Calculated properties

Task: estimate the DFT (r2SCAN) result for the CoNiGe2(010) surface (Pmc21) (film thickness 5.9 Å).
Answer: surface energy σ 2.04 J/m^2

Q: What does MACE-MPA-0 (machine-learned potential) give for the HfTiO4(100) surface (Pmn21) (film thickness 7.8 Å)?
A: The surface energy σ is 0.52 J/m^2.